First-principles data

r2SCAN+rVV10 gives bulk tetragonal (P4mm) PbTiO3 (at -1% biaxial strain in its (001) plane) (remark: not checked against measurements) an edge a of its 5-atom cell of 3.840 Å, an edge b of its 5-atom cell of 3.840 Å and an edge c of its 5-atom cell of 4.298 Å.